Computed values

Within transition-state theory on rev-vdW-DF2//r2SCAN+rVV10 (no better than guessing on published processes), the initial uptake of tricarbonyl(trimethylenemethane)ruthenium with no inhibitor on Ru(0001), with a quarter layer of O in hcp hollows (2×2) versus amorphous SiO2 with 4.1 OH per nm² (10 Pa precursor partial pressure) (remark: this method missed its lab check on sticking probabilities; first steps on ideal surfaces, not a film's selectivity; one patch of a glass that a learned potential made; the limits are for a further step that takes 1 s or no time; the reference surface relaxed to a lower form; the slab has a lower form; this approach missed its lab check on selectivity; uptake on O-covered Ru may be too high) is found to have a lower limit of log10 of the uptake rate on O-covered Ru over that on SiO2 (250 °C) of 7.9, a lower limit of log10 of the uptake rate on O-covered Ru over that on SiO2 (350 °C) of 7.5, a upper limit of log10 of the uptake rate on O-covered Ru over that on SiO2 (250 °C) of 10.3 and a upper limit of log10 of the uptake rate on O-covered Ru over that on SiO2 (350 °C) of 11.6.